near-interfacial N_Si defect with H incorporated in Si4O5N2-on-Si(001), 3.9 Å into the Si from interface 1 by HSE06 (remark: one site in one model; not checked against measurements) => BE w.r.t. interstitial H at 5.5 Å into Si (BE > 0 if bound, EF = E_VBM of Si) 1.45 eV, energy gained on trapping H from an interstitial site 5.5 Å deep in the Si with EF at Si midgap 2.19 eV, binding energy relative to interstitial H at a depth of 5.5 Å in the Si (positive if bound) with the Fermi level at the Si conduction band minimum 1.96 eV